{"compound": "La6PtSe5", "space_group": "C2/m", "method": "r2SCAN+SOC", "average DOS within approximately ±0.4 eV of the Fermi level [states/eV per atom]": 0.592}
{"compound": "Zr4RhCu3", "space_group": "R-3m", "system": "neutral copper vacancy (VCu) (next to 6 Cu and 8 Zr), 32-atom cell, from the pure elements", "method": "DFT-r2SCAN", "formation energy E_f [eV]": 1.2}